Calculated properties

formula; case; functional; remark; result
Al(CH3)3 adsorbed on Al-terminated Al3Ti(110) precovered with 15.0 F per nm²; 1.4 nm² cell; r2SCAN+rVV10//rev-vdW-DF2; "the same calculation in rev-vdW-DF2 missed its lab check on clean surfaces; the surface itself rearranges; the layer has a lower arrangement that the search missed; may include a further rebuilding of the surface"; adsorption energy (negative if bound) -0.92 eV
iPrOH adsorbed on Si(111), with one Cl on each top Si atom; adsorbed without dissociation, 0.87/nm²; ωB97M-V//r2SCAN+rVV10; not checked against measurements; adsorption energy (negative if bound) -0.29 eV
H2O adsorbed on Ni-terminated δ-Ni2Si(100) (axes b < a < c) precovered with 15.3 Si per nm²; 1.05 nm² cell; optB88-vdW//rev-vdW-DF2; the same calculation in rev-vdW-DF2 missed its lab check on clean surfaces; "adsorption energy (negative if bound) -0.49 eV; change in adsorption energy from the clean surface (positive if weaker) 0.16 eV"
RuCl4 adsorbed on Ru(0001) precovered with 11.8 H per nm²; 1.02 nm² cell; RPBE//rev-vdW-DF2; the same calculation in rev-vdW-DF2 missed its lab check on clean surfaces; adsorption energy (negative if bound) -1.63 eV